Computed values

tetragonal AgBiCu2F8 (I422) was studied in r2SCAN meta-GGA, where its heat of formation equals -2.0 eV atom⁻¹. orthorhombic magnesium tantalate (Pmn21) was studied in r2SCAN meta-GGA, where its heat of formation equals -3.1 eV atom⁻¹.